Si₀.₅Ge₀.₅(100)-(2×1):Cl surface with one Cl bonded to each dimer atom, recoil ejection of SiCl from the surface, individual trajectory after a 7.69 eV surface-normal kick toward the vacuum on SiCl as a whole, linked to the slab by 3 Si–Ge bonds, its Si located 2.03 Å below the uppermost atom, 1.22 nm² cell at 0 K; r2SCAN molecular dynamics; force on SiCl at 125.2 fs (positive back toward the surface) 0.45 eV/Å; force on SiCl at 150.55 fs (positive back toward the surface) 0.33 eV/Å; force on SiCl at 179.85 fs (positive back toward the surface) 0.19 eV/Å
(111)-oriented Si slab terminated with one H per top atom and then given 5.2 Cl-for-H substitutions per nm², recoil ejection of SiCl from the surface, 8.998 eV center-of-mass recoil of SiCl along the outward normal, with its Si atom 2.07 Å below the highest atom and 3 Si-Si bonds to the substrate, cell area 1.15 nm², T = 0 K, one trajectory; r2SCAN molecular dynamics; force on SiCl at 129.84 fs (positive back toward the surface) 0.33 eV/Å